First-principles data

InAlN2 (P-6m2) was studied in HSE06@PBE, where its computed band gap E_g equals 1.8 eV. When Al0.5In0.5N (alloy, wurtzite, P63mc) is measured, the optical gap is 2.56 eV (film, sputtered on sapphire, degenerate n-type 10^20-10^21 cm-3, Burstein-Moss shifted). LaMnSi2 (Cmcm) (-2% (100) biaxial strain) was studied in AM05, where its computed band gap E_g equals 0.0 eV.